Simulation summary

initially bare Si(100), with buckled dimers (p(2×2)), then modified (added F: 6.8 per nm²), recoil ejection of SiF from the surface, kick along the outward normal to the group SiF as a whole, which has 3 Si-Si bonds to the surface and whose Si lies 1.51 Å below the highest atom, 1.18 nm² cell at 0 K; r2SCAN (remark: Bader's method divides the host's own bonds unreliably); Bader charge of the kicked Si (before the kick): 0.82 e; mean Bader charge of the Si bonded to it (before the kick): 0.26 e
B-Ta2O5 [No. 15], substitutional Ru on the Ta site (RuTa); r²SCAN with HSE06 band edges (remark: such peaks were too low in GaN); emission peak if radiative (hole capture at charge -1): 1.96 eV
clean Cu(111), HfI4 adsorbed on a full inhibitor layer of pyridine (bound by pyridine → C5H4N* + ½ H2; 4.7 per nm²), 1.48 nm² periodic slab model; transition-state theory on optB88-vdW//r²SCAN+rVV10 (remark: not checked against measurements; with estimated vibrations); Arrhenius activation energy of molecular desorption (250 °C): 0.65 eV; log10 of the rate constant of molecular desorption in s⁻¹ (150 °C): 10.0; log10 of the rate constant of molecular desorption in s⁻¹ (250 °C): 11.5; log10 of the rate constant of molecular desorption in s⁻¹ (350 °C): 12.5
zincite (ZnO), substitutional Ge on the Zn site (GeZn), charge state +2, free-carrier scattering neglected, defect concentration 1 × 10²⁰ cm⁻³, directionally averaged; HSE06 (partly with r²SCAN force constants) + T-matrix and Boltzmann transport (remark: the same calculation in r2SCAN missed its lab check on dopants that give free carriers; the defect's scattering is probably a little low); lattice thermal conductivity at 200 K: 65.5 W/(m K); lattice thermal conductivity at 400 K: 30.4 W/(m K); lattice thermal conductivity at 600 K: 19.3 W/(m K)
electron-induced heterolysis V(SH)2 → V(SH)⁺ + SH⁻ in the gas phase; r²SCAN-D4//ωB97X-D3(BJ) (remark: not checked against measurements); thermochemical threshold energy at 0 K: 8.24 eV
V8N [P42/mnm], r2SCAN structure; LAK; product ρλ of resistivity and mean free path (constant mean free path, along a): 13.8 ×10⁻¹⁶ Ω m²; product ρλ of resistivity and mean free path (constant mean free path, along c): 6.07 ×10⁻¹⁶ Ω m²; product ρλ of resistivity and mean free path (constant mean free path, from the conductivity's mean over directions): 9.69 ×10⁻¹⁶ Ω m²
bare Ir(111), C atom (bonded to 2 H, C and Al) of intact adsorbed AlEt3, coverage 0.98 per nm²; r²SCAN on r²SCAN+rVV10 geometries (remark: partly dissociated, with a bond stretched by over 18%); Bader charge of C (ground state): -0.65 e; Bader charge of C (with the core hole, counting its charge): -1.29 e; adsorbate's gain of Bader electrons with the core hole (which overstates the charge transfer): 0.53
ZrSi [No. 63], Zr_Si–V_Si defect complex; r²SCAN + transition-state theory with r²SCAN vibrations (remark: this method missed its lab check on diffusion in compounds); log10 of the defect's own diffusion coefficient in cm²/s at 300 °C (along a): -35.5
gaseous FeH2, name: iron dihydride; ωB97M-V without VV10//ωB97X-D3(BJ); dipole moment: 0.01 D
zinc-blende GeSi [F-43m], Zr on Si's site, with the pure elements as reservoirs; r²SCAN with HSE06 band edges (remark: not checked against measurements); formation energy with Fermi level in mid gap: 1.82 eV; most stable charge with Fermi level in mid gap: 0.00 e
interstitial H in amorphous In-Ga-Zn oxide (In:Ga:Zn = 10:1:1), mean over sites, Fermi level at the conduction band minimum, against ½H2; HSE06 (relaxed in HSE06) (remark: a learned potential made the glass; not checked against measurements); formation energy (charge +1): -1.21 eV; formation energy (charge -1, counting only the hydride at -1): 1.35 eV
gas-phase dissociation GaMe(nBu)⁺ → GaMe⁺ + nBu; ωB97M-V//ωB97X-D3(BJ) (remark: not checked against measurements); dissociation energy at 0 K: 3.48 eV